{"compound": "ordered Ge0.5Si0.5O2", "space_group": "P1", "system": "C2 atomic arrangement with 25% mixed pairs", "method": "PET-OMat-S (machine-learned potential)", "ΔE relative to the P21 configuration [meV per atom]": -20.34}